compound & symmetry & case & theory & remark & result \\
\hline
tetragonal Cs$_{2}$PbCl$_{2}$At$_{2}$ (1 0 0) & I4/mmm & 14.1 Å film & PBEsol & - & electron affinity χ 2.83 eV \\
PtTa2Se6 & C2/m & sheet, 1 layer & HISS & doubtful & work function Φ 5.26 eV \\